First-principles data

Neutral antisite Ag on the Si sublattice in SrAgSi (strontium silver silicide) in No. 194 (periodic cell with 24 atoms) was studied in HSE06, where its N(E) within ~0.4 eV of E$_F$ equals 0.389 states/eV per atom.

Fe substituting for In in InGaZnO4 in R3m (1 in 4) was studied in r2SCAN, where its total spin magnetic moment of the cell equals 5 μB and its maximum spin magnetic moment on a single atom equals 4.114 μB.

Zr-site W in ZrAgZn$_2$ intermetallic in No. 123 (1 of 8 replaced) was studied in mBEEF, where its N(E) within ~0.4 eV of E$_F$ equals 0.486 states/eV per atom.

Within r2SCAN, Cu-site Hf in Au$_3$Cu intermetallic in No. 221 (1 of 8 replaced) is found to have a N(E) within ~0.4 eV of E$_F$ of 0.350 states/eV per atom.

Within MVS, Ni$_2$H (nickel hydride) in No. 164 is found to have a N(E) within ~0.2 eV of E$_F$ of 1.359 states/eV per atom, an average v$_F$ of 1.924 10⁵ m/s, a spin polarisation near the Fermi level of -79.99 % and a maximum spin magnetic moment on a single atom of 0.516 μB.

LaRh4Hg in F-43m was studied in MACE-MPA-0 (machine-learned potential), where its bulk modulus equals 128 GPa.

Co substituting for Fe (site 2 of 4) in TaNb2Fe8Al in P3m1 (1 in 24) was studied in vdW-DF2 (remark: doubtful: it includes the strain energy of another functional's geometry), where its energy of substitution equals 0.01 eV.

The (010) surface of Ag$_2$V$_2$TiS$_6$ (silver vanadium titanium sulfide) in No. 12 (9.9 Å slab) was studied in r2SCAN, where its mean nearest-neighbour distance equals 2.320 angstrom, its geometric slab thickness excluding atomic radii equals 8.770 angstrom and its min. internuclear distance equals 2.233 angstrom.

Within PBEsol, a neutral Al monovacancy in Ti$_7$Al intermetallic in No. 225 (Al-rich limit, 32-atom supercell) is found to have a defect formation energy of 3.39 eV.

Within SCAN+rVV10, the (100) surface of BaCa$_3$Pd intermetallic in No. 107 (11.4 Å slab) is found to have a work function of 2.65 eV.

Within r2SCAN, BaAsF in No. 12 is found to have a V/N of 24.7 Å^3/atom.

Within PBEsol, Ti-site Cu in cubic TiSrO$_3$ in No. 221 (1 of 7 replaced) (remark: doubtful) is found to have an energy of substitution of 9.84 eV.

Within r2SCAN+rVV10, a sheet of Mo2S3Te in Pmc21 (1 layer) is found to have a ΔH$_f$ of -0.78 eV per atom.

Within r2SCAN, the (001) surface of CaSnF6 in Fm-3m (12.7 Å film) is found to have a conduction band minimum below the vacuum level of 3.70 eV.

The (11-20) surface of CuCoS$_2$ (copper cobalt sulfide) in No. 166 (8.3 Å slab) was studied in r2SCAN, where its mean nearest-neighbour distance equals 2.151 angstrom, its geometric slab thickness excluding atomic radii equals 6.659 angstrom and its min. internuclear distance equals 2.125 angstrom.

Within HSE06, Zn-site Au in ordered Cd$_{0.75}$Zn$_{0.25}$S$_{0.75}$Te$_{0.25}$ in No. 156 (1 of 4 replaced) (remark: doubtful) is found to have a calculated widest band gap in the vicinity of the Fermi level of 1.205 eV, a total spin magnetic moment of the cell of 0.000 μB and a maximum spin magnetic moment on a single atom of 0.000 μB.

Within PBEsol, the (11-20) surface of CaPtAs in P-6m2 (8.4 Å film) is found to have a N(E) within ~0.2 eV of E$_F$ of 0.644 states/eV per atom.

The (010) surface of CoSrTeO$_5$ in No. 15 (9.4 Å slab) was studied in PBEsol, where its surface energy equals 1.42 J m-2.

Ga-site Cd (site 5 of 7) in ordered Ga$_{0.875}$Al$_{0.125}$Sb in No. 8 (1 of 21 replaced) was studied in PET-OMAD-S (machine-learned potential), where its energy of substitution equals 0.62 eV.

Within HSE06, Rb-site K in RbMgCrF$_6$ (rubidium magnesium chromium fluoride) in No. 149 (16.7% K doping) is found to have a cell parameter a of 5.252 angstrom, a cell parameter along the c axis of 6.079 angstrom, an average bond length at the dopant site (6 nearest neighbors) of 2.765 angstrom and a per-atom volume change ΔV/V$_0$ of -0.981 %.

A (110) film of K2NaZnF6 (about 9 Å thick, with Cl for the outermost F) was studied in BEEF-vdW, where its N(E) within ~0.2 eV of E$_F$ equals 0.122 states/eV per atom.

The (100) surface of ZnAgPO$_4$ in No. 82 (10.2 Å slab) was studied in r2SCAN+rVV10, where its ionization energy equals 7.15 eV.

Bi$_3$Sb$_5$O$_{14}$ in No. 1 was studied in r2SCAN, where its density equals 7.171 g/cm³, its mean nearest-neighbour distance equals 2.017 angstrom, its cell parameter a equals 6.587 angstrom, its b lattice parameter equals 7.439 angstrom, its cell parameter along the c axis equals 7.576 angstrom and its mean separation ⟨d⟩ between bismuth and its 3 closest neighbors equals 2.182 angstrom.

Within PBEsol+DMFT, CrGaS$_3$ (chromium gallium sulfide) in No. 36 is found to have a largest paramagnetic-state d-shell local moment at long times of 3.120 μB and a max. d-shell μ$_{inst}$ of 3.326 μB.

Within r2SCAN+D3(BJ), a neutral native Se interstitial in ordered Hf$_{0.75}$Ti$_{0.25}$Se$_2$ in No. 166 (24-atom cell, chemical potentials of the pure elements) (remark: doubtful: the cell, or its vacuum, may be too small for this result) is found to have a defect formation energy of 1.56 eV.

Within HSE06, the (100) surface of NbPt in Pmma (9.2 Å film) is found to have a N(E) within ~0.2 eV of E$_F$ of 0.786 states/eV per atom.

Pd-site Ag (site 1 of 4) in Pt$_3$Pd$_7$ intermetallic in No. 2 (1 of 21 replaced) was studied in rMS-RPBEl, where its N(E) within ~0.4 eV of E$_F$ equals 1.539 states/eV per atom.

Zr-site Sn in Zr$_2$Si (zirconium silicide) in No. 140 (1 of 16 replaced) was studied in r2SCAN-L, where its N(E) within ~0.4 eV of E$_F$ equals 0.580 states/eV per atom.

The (001) surface of YZr$_2$N$_3$ (yttrium zirconium nitride) in No. 139 (13.9 Å slab) was studied in r2SCAN, where its surface energy equals 1.71 J m-2.

When WO3 (P21/c) is measured, the band gap is 2.7 eV. Within HSE06, cubic WO$_3$ is found to have a calculated widest band gap in the vicinity of the Fermi level of 1.702 eV and a calculated gap between the highest occupied and lowest unoccupied levels of 1.702 eV.

The (100) surface of TiAlN (titanium aluminum nitride) in No. 119 (6.2 Å slab) was studied in PBEsol, where its N(E) within ~0.2 eV of E$_F$ equals 0.459 states/eV per atom.

The (001) surface of rock-salt SrS in Fm-3m (9.0 Å film) was studied in PET-OMat-S (machine-learned potential), where its surface energy equals 0.38 J m-2.